Simulation summary

| Compound | Symmetry | Case | Functional | Surface energy per unit area [J/m^2] |
|---|---|---|---|---|
| hexagonal MoNiP | P-62m, No. 189 | (21-31)-oriented surface, ISPIN = 1 | r²SCAN | 2.0 |
| monoclinic Gd₃SbO₃ | C2/m, No. 12 | (10-2)-oriented surface | r²SCAN | 0.8 |
| hexagonal SmPdIn | P-62m, No. 189 | (10-10)-oriented surface | r²SCAN | 1.3 |
| triclinic Ca₃Fe₂Re₂O₁₂ | P1, No. 1 | (001)-oriented surface | r²SCAN | 0.8 |